Crystal & Case & Functional & Remark & Result \\
\hline
O on As's site near the interface of Al2O3 on As-terminated In0.5Ga0.5As(001) & 7.3 Å into the In0.5Ga0.5As from interface 1, the upper As-terminated (001) face of In0.5Ga0.5As against Al2O3, at a site bonded to 2 Ga + 2 In & HSE06 & one site in one model; one charge is only metastable; this method missed its lab check & (+1/-1) charge transition level above the VBM of amorphous Al₂O₃ 4.67 eV; thermodynamic transition level (+1/-1), energy below the conduction band minimum of amorphous Al₂O₃ 0.77 eV \\
interstitial-type O defect near the boundary of non-crystalline Al₂O₃ on non-crystalline SiO₂ & 5.5 Å inside a-Al₂O₃ from interface 2, coordinated by 1 O (q = +2) or 2 Al (q = -2) & r2SCAN & one site in one model; a metastable level in HSE06; includes a wider rearrangement of the stack; the defect moves or rebonds away from this site; not converged with the cell's size; its depth differs with its charge; the same calculation in HSE06 missed its lab check & (0/-1) charge transition level above the VBM of amorphous Al₂O₃ 1.93 eV \\